Simulation summary

LDA run on wurtzite AlP, (11-20) slab, 9.7 Å film finished: electron affinity = 3.94 eV
PBE run on Sn3Ge6SeS5Te3 (space group P31m) finished: volume = 25.4 Å³ per atom
PBEsol run on SnSeS (space group Imma), (1 1 0) slab, 5.3 Å film finished: ionization energy = 5.68 eV
PBE run on Si2CGe (space group Pmn2_1), (1 0 0) slab, 10.1 Å film (remark: doubtful: it includes the strain energy of another functional's geometry) finished: surface energy = 0.84 J/m²
PBE run on InScAlGaO6 (space group R3) finished: density = 5.340 g/cm³, mean distance to the nearest neighbour = 1.971 Å, lattice constant a = 5.183 Å, lattice constant c = 14.13 Å, mean distance from Ga to its 6 nearest neighbours = 2.035 Å, mean distance from Sc to its 6 nearest neighbours = 2.149 Å
PBEsol run on Si5C4Ge (space group Cm) finished: density of states within about 0.4 eV of the Fermi level = 0.096 states/eV per atom
PBEsol run on Sn2CdNi, (10-10) thin film, about 7 Å thick (on the ordered crystal's own axes), with Ge for the outermost Sn finished: calculated band gap = 0.00 eV
r2SCAN run on NbZrC2 (space group R-3m), neutral Nb vacancy, 28-atom cell, from the pure elements finished: formation energy = 6.70 eV
PBEsol+D3(BJ) run on Al5GaP2As4 (space group Cm) (remark: doubtful: it includes the strain energy of another functional's geometry) finished: formation energy = -0.38 eV per atom
r²SCAN+SOC run on VSi2 (space group P3_112), Bi on the Si site, 1 in 18 finished: density of states within about 0.4 eV of the Fermi level = 0.446 states/eV per atom
r2SCAN run on AgCaAs (space group P6_3/mmc), (11-20) slab, 8.8 Å film finished: surface energy = 0.90 J/m²
PBEsol run on Ti2ZrHfO8 (space group P1) finished: formation energy = -3.32 eV per atom
PBEsol run on stishovite (SiO2) (space group P42/mnm), (100) surface, 10.5 Å film finished: ionization energy = 8.60 eV; vs expt.: SiO2 (amorphous): ionisation energy = 9.4 eV
PBEsol run on wurtzstannite SnZnAg2S4, As on the S site (site 1 of 3), 1 in 16 finished: net spin moment of the cell = 0.925 μB, largest spin moment on one atom = 0.154 μB
SCAN run on Ni2Pd4Ge3 (space group Amm2) (remark: doubtful: the k-mesh, or the interpolation on it, may be too coarse) finished: density of states within about 0.4 eV of the Fermi level = 0.297 states/eV per atom
PET-OMat-S (machine-learned potential) run on Ni3CoGe2Si2 (space group Pm) finished: shear modulus (Hill average) = 63.02 GPa, Young's modulus (Hill average) = 166.7 GPa, Poisson's ratio (Hill average) = 0.323, longitudinal speed of sound in a polycrystal = 5.826 km/s, transverse speed of sound in a polycrystal = 2.981 km/s, elastic Debye temperature = 425.3 K